Simulation summary

thermal ALD Mo on Mo(110), pulse sequence MoO2Br2 → CH3CH2I → H2, doses: 10 Pa for 2 s then 100 Pa for 10 s then 100 Pa for 10 s, with 5 s purges by a mean-field microkinetic model on rev-vdW-DF2 (worse than guessing on published processes) (remark: this model missed its lab check; saturation is unsure, as dense layers rebuild the surface; no growth of Mo; that may be false, as this functional puts deposition too far uphill) → net Mo growth per cycle (100 °C) 0.00 atoms/nm², net Mo growth per cycle (200 °C) 0.00 atoms/nm², net Mo growth per cycle (300 °C) 0.00 atoms/nm²
thermal AB-cycle ALD of Mo3Si (A = MoI4, B = SiH3Cl) on Si-terminated Mo3Si(110), doses: 10 Pa for 2 s then 100 Pa for 10 s, with 5 s purges by a mean-field microkinetic model on r²SCAN+rVV10//rev-vdW-DF2 (worse than guessing on published processes) (remark: this model missed its lab check; growth from the precursor alone may be false; some by-products' volatility is assumed; unlimited, CVD-like growth from an endless supply of gas, off the film's composition, with solid MoI2 favoured) → net Mo growth per cycle (400 °C) 340 atoms/nm², net Si growth per cycle (400 °C) 690 atoms/nm²